DFT results

[r2SCAN+rVV10] hydroxyl-terminated bixbyite In2O3(111) with 3.4 bridging OH groups per square nanometer, C atom (in C5HF6O2; bonded to 3 F and C; C-F 1.33 to 1.37 Å, C-C 1.54 Å) of reacted hexafluoroacetylacetone (enol) (split into C5HF6O2 (on In) and H (on O)), coverage 0.56 per nm² (remark: other products may be lower): vertical distance above the highest heavy atom of the adsorbate-free surface = 1.6 angstrom
[r2SCAN+rVV10] clean α-Al2O3(0001) surface, Cl atom (bonded to Nb; Cl-Nb 2.44 Å) of intact adsorbed NbCl5, coverage 0.73 per nm² (remark: at best metastable, as a reacted form is lower): vertical distance above the highest heavy atom of the adsorbate-free surface = 4.1 angstrom
[r2SCAN+rVV10] distorted cubic TaN(100) without adsorbates, Cl atom (bonded to W, and to Ta of the surface; Cl-W 2.51 Å, Cl-surface Ta 2.46 Å; one of 2 alike) of intact adsorbed WCl5, coverage 0.65 per nm² (remark: the thin slab distorts; the surface is metastable, as it has a lower form): vertical distance above the highest heavy atom of the adsorbate-free surface = 1.8 angstrom